Ba2 Sb2 Zn1 (Ibam) | r2SCAN+rVV10 | occupation n_5p per Ba atom 6.0 | DOS-weighted average of E − E_VBM over occupied Ba 5p states -13.65 eV | occupation n_3d per Zn atom 10 | DOS-weighted average of E − E_VBM over occupied Zn 3d states -7.26 eV | occupation n_5s per Sb atom 1.8 | DOS-weighted average of E − E_VBM over occupied Sb 5s states -8.62 eV